Computed values

| formula | symmetry | system | theory | remark | result |
|---|---|---|---|---|---|
| 4H-SiC | - | carbon self-interstitial neighboring a substitutional arsenic impurity at the silicon site | HSE06 hybrid DFT | - | binding energy (positive if they attract) (As_Si(+1) + C_i(+2) → As_Si–C_i(+3)) -1.37 eV; binding energy (positive if they attract) (As_Si(+1) + C_i(+1) → As_Si–C_i(+2)) -0.74 eV; binding energy (positive if they attract) (As_Si(+1) + C_i(0) → As_Si–C_i(+1)) -0.06 eV; binding energy (positive if they attract) (As_Si(+1) + C_i(-1) → As_Si–C_i(0)) 0.71 eV; binding energy (positive if they attract) (As_Si(+1) + C_i(-2) → As_Si–C_i(-1)) 1.30 eV |
| pyrite-type PtBi2 | Pa-3 | manganese dissolved at low concentration | r2SCAN+rVV10 | it replaces Pt | heat of solution at saturation 1.10 eV; change of volume 3.0 Å³ per solute atom; solute moment 3.8 μB |